Computed values

We ran PBEsol on Al2SrGe2 in P-3m1, No. 164 (cell parameters taken from CaAl2Ge2) and found that its DOS within ~0.2 eV of E_F is 0.137 states/eV per atom, its Drude plasma energy ħω_p averaged over directions is 2.271 eV, its intraband plasma frequency ω_p (E ∥ ab) is 2.504 eV, its directionally averaged resistivity–mean free path product is 52.90 10⁻¹⁶ Ω m² and its in-plane ρλ product is 45.90 10⁻¹⁶ Ω m². When A15 HgTi3 is calculated with r2SCAN, the DOS within ~0.2 eV of E_F is 0.747 states/eV per atom.